Calculated properties

[a calculation of effective masses (r2SCAN on HSE06's structure, without spin-orbit coupling)] Zn₂BeSe₂Br₂ (space group P4̄m2, tetragonal): absolute CBM offset between spin channels = 0.00 eV, energy separation to the next conduction band at the CBM = 0.86 eV, minimum energy spacing between the highest and second-highest valence bands near the band edge = 0.00 eV, minimum eigenvalue of the hole effective-mass tensor = 0.83 mₑ, mh* along the heaviest direction = 5.19 mₑ, absolute VBM offset between spin channels = 0.00 eV
[a calculation of effective masses (r2SCAN on HSE06's structure, without spin-orbit coupling)] NaBi4Mg2O4F9 (space group C2/c): absolute CBM offset between spin channels = 0.00 eV, energy separation to the next conduction band at the CBM = 0.34 eV, minimum energy spacing between the highest and second-highest valence bands near the band edge = 0.04 eV, minimum eigenvalue of the hole effective-mass tensor = 5.50 mₑ, absolute VBM offset between spin channels = 0.00 eV, vertical energy spacing from the valence band edge to the next band below = 0.11 eV
[a calculation of effective masses (r2SCAN on HSE06's structure, without spin-orbit coupling)] silicon pyrophosphate (SiP₂O₇) (space group P6₃/m, hexagonal): absolute CBM offset between spin channels = 0.00 eV, energy separation to the next conduction band at the CBM = 1.33 eV, minimum energy spacing between the highest and second-highest valence bands near the band edge = 0.00 eV, minimum eigenvalue of the hole effective-mass tensor = 1.56 mₑ, mh* along the heaviest direction = 4.84 mₑ, absolute VBM offset between spin channels = 0.00 eV
[a calculation of effective masses (r2SCAN on HSE06's structure, without spin-orbit coupling)] Na₂AlGeO₃N (space group Pmn2₁, orthorhombic): absolute CBM offset between spin channels = 0.00 eV, energy separation to the next conduction band at the CBM = 3.05 eV, minimum energy spacing between the highest and second-highest valence bands near the band edge = 0.00 eV, minimum eigenvalue of the hole effective-mass tensor = 1.07 mₑ, mh* along the heaviest direction = 24.23 mₑ, absolute VBM offset between spin channels = 0.00 eV
[a calculation of effective masses (r2SCAN on HSE06's structure, without spin-orbit coupling)] Al(SeO₄)F (space group C2/c, monoclinic): absolute CBM offset between spin channels = 0.00 eV, energy separation to the next conduction band at the CBM = 0.92 eV, minimum energy spacing between the highest and second-highest valence bands near the band edge = 0.18 eV, minimum eigenvalue of the hole effective-mass tensor = 2.18 mₑ, mh* along the heaviest direction = 8.04 mₑ, absolute VBM offset between spin channels = 0.00 eV
[a calculation of effective masses (r2SCAN on HSE06's structure, without spin-orbit coupling)] HgTa3O7F3 (space group Amm2): absolute CBM offset between spin channels = 0.00 eV, energy separation to the next conduction band at the CBM = 1.71 eV, minimum energy spacing between the highest and second-highest valence bands near the band edge = 1.17 eV, minimum eigenvalue of the hole effective-mass tensor = 1.16 mₑ, absolute VBM offset between spin channels = 0.00 eV, vertical energy spacing from the valence band edge to the next band below = 1.40 eV
[a calculation of effective masses (r2SCAN on HSE06's structure, without spin-orbit coupling)] Li₂AgPO₄ (space group Pmn2₁, orthorhombic): absolute CBM offset between spin channels = 0.00 eV, energy separation to the next conduction band at the CBM = 2.17 eV, minimum energy spacing between the highest and second-highest valence bands near the band edge = 0.00 eV, minimum eigenvalue of the hole effective-mass tensor = 1.19 mₑ, mh* along the heaviest direction = 9.34 mₑ, absolute VBM offset between spin channels = 0.00 eV
[a calculation of effective masses (r2SCAN on HSE06+D3's structure, without spin-orbit coupling)] KHTe (space group Pbca, orthorhombic): absolute CBM offset between spin channels = 0.00 eV, energy separation to the next conduction band at the CBM = 0.21 eV, minimum energy spacing between the highest and second-highest valence bands near the band edge = 0.00 eV, minimum eigenvalue of the hole effective-mass tensor = 0.76 mₑ, mh* along the heaviest direction = 3.35 mₑ, absolute VBM offset between spin channels = 0.00 eV